Computed values

We ran DFT-HSE06 on K2WO4 (space group C2/m) and found that its calculated bandgap energy is 6.20 eV.

We ran r2SCAN+rVV10 on Hf3 Na1 Pd5 (space group #129) and found that its density is 10.84 g/cm3, its formation energy ΔE$_{cp}$ relative to the most competing phases is 52 meV/atom, its crystal binding energy relative to isolated atoms is 5.48 eV/atom and its electronic density of states at the Fermi level N(E$_F$) is 0.52 per eV per atom.

When the (331) surface of Ba2 Pt1 (space group #225) is calculated with r2SCAN+rVV10, the vacuum work function is 2.36 eV.

We ran r2SCAN+rVV10 on the (100) surface of La1 Mg3 (space group #225) and found that its surface energy is 1.01 J m-2.

When WS2, doped with 10^20.46 cm⁻³ Nb, grown at 1100 °C with anion share 1 is calculated with VASP (PBEsol with hybrid band edges), the log₁₀ of the free-hole density n$_h$ in cm⁻³ is 20.46 and the supersaturation Δμ is 0.0267 eV.

We ran r2SCAN+rVV10 on C1 Nb2 Se2 (space group #166) and found that its cell volume per atom is 17.5 Å³ per atom.

We ran our DFT code (PBEsol) on Ru: the Ru(0001) surface with 4 N added, structure 1e70a1 and found that its E − E$_{start}$ is -2.40 eV.

We ran DFT-r2SCAN on Ac1 Se2 Y1 (space group #166) and found that its density is 7.14 g/cm3, its formation energy ΔE$_{cp}$ relative to the most competing phases is 10 meV/atom, its crystal binding energy relative to isolated atoms is 5.24 eV/atom and its electronic density of states at the Fermi level N(E$_F$) is 0.42 per eV per atom.

When Ba3O(OH)4 (space group R-3m) is calculated with vdW-DF-cx, the formation energy per atom is -1.95 eV/atom.

When yellow-phase cesium tin triiodide (space group #62) is calculated with DFT-HSE06, the calculated direct band gap is 2.76 eV.

We ran DFT-PBE on YMgNi (space group Cmcm) and found that its formation energy per atom is -0.33 eV/atom.

We ran our DFT code (LDA) on NbN on nitride planes Al·Al·Al·Al·Al·Al·Al·Al·Ga on GaN at −1.5% strain, In in channel plane 3 (remark: planes in order from the GaN) and found that its sheet carrier density is 25.5 10¹²/cm², its barrier height (mean) is 1.85 eV, its minimum buckling height of the nitride planes is 0.57 Å, its depth of the two-dimensional electron gas is 5.53 Å and its energy spacing of the quantised sub-bands is 1.13 eV.

When the (0001) surface of Rb2 Sb4 Sn1 Ta3 (space group #166) is calculated with r2SCAN+rVV10, the vacuum work function is 1.70 eV.

When Al1 Cu1 Ir2 (space group #225) is calculated with DFT-r2SCAN, the cell volume per atom is 13.2 Å³ per atom.

We ran r2SCAN+rVV10 on Br6 K3 Sc1 (space group #5) and found that its formation energy per atom is -1.95 eV/atom.

When Cu1 Ni4 Y1 (space group #194) is calculated with DFT-r2SCAN, the formation energy per atom is -0.27 eV/atom.

When aluminum-doped 4H-SiC with a doping concentration of 10^19.1 cm⁻³, annealed at 1200 °C after growth at 2100 °C, an anion share of 1 and a hydrogen pressure of 10^−1 bar is calculated with VASP (PBEsol with hybrid band edges) (remark: hydrogen from H2 or its compound with the anion, whichever gives it the lower chemical potential), the log₁₀ of the free-hole density n$_h$ in cm⁻³ is 16.72, the acceptor depth is 0.354 eV and the supersaturation Δμ is -0.911 eV.

When RbPa2As3 (space group P-3m1) is calculated with DFT-PBE, the formation energy per atom is -0.86 eV/atom.

We ran VASP (HSE06 single points, Freysoldt) on a four-coordinate vacancy in HfO$_2$ at a relative chemical potential Δμ(O) of −2.6 eV and found that its relaxation energy of the first added electron is 1.39 eV, its E$_{opt}$ of the first trapped electron is 3.81 eV and its E$_B$ is 0.000 eV.

When Au1 Si1 Th1 (space group #187) is calculated with DFT-r2SCAN, the calculated bandgap energy is 0.00 eV.

When Gd1 O1 Se1 (space group #139) is calculated with DFT-r2SCAN, the largest atom-resolved magnetic moment is 6.85 μ_B, the saturation magnetization is 0.00 T and the energy gain of the FM state over the most stable alternative spin configuration is -4.3 meV per magnetic atom.

When CsCl-type ScCu is calculated with DFT-r2SCAN, the formation energy per atom is -0.27 eV/atom.

We ran DFT-PBE on the (10-10) surface of RbPd5 (space group P6/mmm) and found that its vacuum work function is 2.99 eV.

When a solid solution of 20 mol% MgTe in CdTe, Li-doped at a level of 10^20.6 cm⁻³, grown under hydrogen (10^0 bar, 1000 °C, anion share 1) and thermally annealed at 600 °C is calculated with VASP (PBEsol), the log₁₀ of the free-hole density n$_h$ in cm⁻³ is 19.97, the acceptor depth is 0.0813 eV, the log10 of the compensating charge density in e/cm³ is 19.86, the log10 dopant solubility [cm^-3] is 21.43 and the supersaturation Δμ is -0.136 eV.